Computed values

LaScAg$_2$F$_8$ (I4/mmm, No. 139) by HSE06 (remark: doubtful: it includes the strain energy of another functional's geometry) -> enthalpy of mixing ΔH$_{mix}$ from the P4/mmm end members LaAgF$_4$ and ScAgF$_4$ 14.01 meV/atom